r2SCAN predicts that Ca2Pt3Si4Zn (space group P-4m2, tetragonal) has a highest phonon energy ħω_max of 45 meV.
r2SCAN gives Rh6SnSb (space group Fm-3m) a highest phonon energy ħω_max of 29 meV.
PBEsol + spin-orbit coupling gives Cu3Au-type Ir3Ta a highest phonon energy ħω_max of 27 meV.
r2SCAN gives AlNdPt (space group Pnma, orthorhombic) a highest phonon energy ħω_max of 34 meV.
r2SCAN gives Zr2NiSi (space group P21/m) a highest phonon energy ħω_max of 44 meV.
PBEsol + spin-orbit coupling gives Mo3Nb2Ta (space group P4/mmm, tetragonal) a highest phonon energy ħω_max of 32 meV.
r2SCAN predicts that Al2PdPt3Y2 (space group P3m1, trigonal) has a highest phonon energy ħω_max of 38 meV.
r2SCAN predicts that AuMg3Pt2 (space group P4/mmm, tetragonal) has a highest phonon energy ħω_max of 43 meV.
r2SCAN predicts that Ti3Mn2Pt (space group P4/mmm) has a highest phonon energy ħω_max of 47 meV.
r2SCAN gives LaMg2Ni (space group Cmcm, orthorhombic) a highest phonon energy ħω_max of 33 meV.
r2SCAN predicts that Ni4Ti3Zn (space group R-3m, rhombohedral) has a highest phonon energy ħω_max of 37 meV.
r2SCAN predicts that CaGaSn (space group P63/mmc, hexagonal) has a highest phonon energy ħω_max of 28 meV.
PBEsol + spin-orbit coupling predicts that D022 Pd3Ta (space group I4/mmm, tetragonal) has a highest phonon energy ħω_max of 29 meV.
r2SCAN predicts that CDy3Sn (space group Pm-3m, cubic) has a highest phonon energy ħω_max of 65 meV.
r2SCAN predicts that Th3P4-type La3S4 has a highest phonon energy ħω_max of 34 meV.
r2SCAN gives 1T-TiTe2 (space group P-3m1) a highest phonon energy ħω_max of 34 meV.